compound	system	functional	remark	result
amorphous phase of In-Ga-Zn-O with 1:3:2 cation stoichiometry	Ga atom (neighbours O at 1.83, 1.88 and 1.89 Å; H at 1.58 Å; nearest metal Ga at 2.99 Å; 1.58 Å from the defect) at an O vacancy holding two H (charge 0; as two H on metals; the missing O was bonded to 2 Ga and 1 Zn; nearest metals Ga at 1.7 Å, Zn at 2.0 Å, Ga at 2.0 Å, Ga at 3.1 Å and In at 3.4 Å)	HSE06 on r²SCAN geometries	such values missed their lab check; a learned potential made the glass	C_Q(⁷¹Ga) 19.8 MHz; EFG asymmetry parameter η 0.81
H-terminated Ge(100)-(2×1), one H per dimer atom	etch step (*Ge)2(*GeH)GeH + N2O(g) → (*Ge)(*GeH)GeH-O-*Ge + N2(g) (N2O inserting O into the Ge-Ge back bond), 1.28 nm² slab cell	RPBE//r²SCAN+rVV10	not checked against measurements; other bonds change too	reaction energy from the separated reactants to the separated products -2.01 eV; final-state energy before desorption, relative to the separated reactants -1.90 eV; product desorption energy -0.10 eV